hexagonal CdSe (10-10)/rhombohedral Zn2SiO4 (21-31) / r2SCAN+rVV10 / work of separation 0.872 J/m² / shortest distance across 2.17 Å / interface dipole -0.603 eV
orthorhombic BaSiO3 (001)/hexagonal MoTe2 (0001) / r2SCAN+rVV10 / work of separation 0.307 J/m² / shortest distance across 3.20 Å / interface dipole -0.337 eV
2D heterostructure PtO2/MgAl2S4 / HSE06 with r2SCAN's spin-orbit shift / calculated lower sheet's gap 3.02 eV / calculated upper sheet's gap 3.43 eV
tetragonal intermetallic Fe11Co7Al2 (P4/mmm, No. 123) / r2SCAN / bulk modulus 191 GPa
PbTi0.25Ge0.75O3–NaSbO3 heterointerface on Ca0.5Pb0.5Zr0.5Ge0.5O3(001) / a dielectric-dependent hybrid+SOC (remark: this method failed a lab check: barrier for electrons) / electron barrier from the first layer into the second -1.16 eV
rhombohedral manganese iron silicide (Mn2Fe3Si) (R-3m, No. 166) / r2SCAN / work of adhesion to Zn(0001) by r2SCAN 3.59 J/m²
Ti2Ni8IrPtAl4 (P4/mmm) / PBEsol / shear modulus 93 GPa / Young's modulus 242 GPa
cubic SrF2 (110) on a tetragonal AlInP2 (100) [zincblende (110)] substrate / r2SCAN+rVV10 with HSE06 band edges / valence offset (film less substrate) -5.92 eV / conduction offset (film less substrate) 0.961 eV
hexagonal Zr5Ge3 (0001)/trigonal La2O3 (0001) / r2SCAN+rVV10 (remark: this method failed a lab check: work of separation) / work of separation 1.71 J/m²
rhombohedral Ba3W2O9 (11-23)/rhombohedral LaAlO3 (11-20) / r2SCAN+rVV10 / work of separation 1.25 J/m² / shortest distance across 1.85 Å / interface dipole -0.839 eV
orthorhombic Sr2Ta2O7 (010)/tetragonal CuGaSe2 (110) / r2SCAN+rVV10 / work of separation 0.795 J/m² / shortest distance across 1.97 Å / interface dipole -1.44 eV
cubic PbS (100) on a cubic UO3 (100) substrate / r2SCAN+rVV10 with HSE06 band edges / valence offset (film less substrate) 2.01 eV / conduction offset (film less substrate) 0.116 eV
Ta (110) deposited on Al-terminated LiAlO2 (101) (γ-LiAlO2 structure) / r2SCAN+rVV10 / spacing 1.94 Å
trigonal copper magnesium sulfide (Cu2Mg11S12) (P-3m1, No. 164) / r2SCAN / density 3.00 g/cm³ / energy above competing phases 40 meV/atom / cohesive energy 3.94 eV/atom
hexagonal ZnO (11-20)/monoclinic AlGa3N4 (010) [wurtzite (11-20)] / r2SCAN+rVV10 / work of separation 3.75 J/m² / shortest distance across 1.82 Å / interface dipole -0.189 eV
trigonal scandium indium oxide (Sc6In2O) (P-3m1, No. 164) / r2SCAN / volume 20.1 Å³/atom
tetragonal Mo2B (101) on top of cubic GaSb (110) / r2SCAN+rVV10 with HSE06 band edges (remark: this method failed a lab check: a barrier's change between two metals on one substrate) / electron barrier 0.525 eV / hole barrier 0.0894 eV
cubic Pt (111)/tetragonal Ta2Ni (101), lattice match 3 / r2SCAN+rVV10 / work of separation 6.03 J/m² / shortest distance across 2.48 Å / contact potential 1.34 eV
In0.375Ga0.625As0.875Sb0.125–Al0.5625Ga0.4375As0.4375Sb0.5625 heterointerface on InP(001) / HSE06+SOC / electron barrier from the first layer into the second 0.988 eV / hole barrier from the first layer into the second -0.0403 eV / calculated first layer's gap 0.502 eV / calculated second layer's gap 1.45 eV
monoclinic TiZrCu2Tl2Te6 (C2/m, No. 12) / r2SCAN / density 7.11 g/cm³ / energy above competing phases 17 meV/atom / cohesive energy 3.60 eV/atom / states at Fermi level 0.05 per eV per atom
P42/nmc ZrO2(100) on I23 Bi12GeO20(110) / r2SCAN+rVV10 / work of separation 1.39 J/m² / shortest distance across 2.11 Å / interface dipole 0.191 eV
tetragonal RuLaSiO (P4/nmm, No. 129) / PBEsol / shear modulus 47 GPa / Young's modulus 123 GPa
cubic KTaO3 (110) on a tetragonal Bi2O2Se (103) substrate / r2SCAN+rVV10 with HSE06 band edges / valence offset (film less substrate) -1.97 eV / conduction offset (film less substrate) 0.506 eV
cubic ScRh3 (111) on top of cubic CaS (100), lattice match 2 / r2SCAN+rVV10 with HSE06 band edges (remark: this method failed a lab check: a barrier's change between two metals on one substrate) / electron barrier 0.594 eV / hole barrier 2.80 eV